{"formula": "HCl adsorbed on clean Si(100)-p(2×2) with tilted dimers, 1.7 molecules nm⁻²", "case": "cell area 1.18 nm²", "xc": "HSE06//r2SCAN+rVV10", "remark": "r2SCAN+rVV10 missed its lab check on level shifts", "valence band maximum of the slab relative to vacuum [eV]": -5.70, "absolute conduction band edge energy of the slab (vacuum scale) [eV]": -4.62}
{"formula": "β-Si3N4(0001) surface terminated with 6.0 F and 6.0 NH per nm²", "case": "cell area 1.50 nm²", "xc": "r2SCAN+rVV10", "remark": "one edge is a state of the slab's back", "valence band maximum of the slab relative to vacuum [eV]": -6.26, "absolute conduction band edge energy of the slab (vacuum scale) [eV]": -1.60}
{"formula": "α-cristobalite SiO2(101) slab terminated by 4.9 single Si–OH groups per nm² of surface", "case": "etch step (*O)2(*S)SiF + HF(g) → (*O)2SiF2 + *SH (HF breaking the Si-S back bond; S in place of one of the site's O neighbours), in-plane cell area of 1.63 nm²", "xc": "r2SCAN+rVV10", "slab HOMO energy vs. vacuum before the reaction step [eV]": -7.26, "vacuum-aligned LUMO level of the starting slab [eV]": -1.59, "change in the slab's outward dipole per simulation cell on going from the unreacted surface to the saddle point [e Å]": 0.02}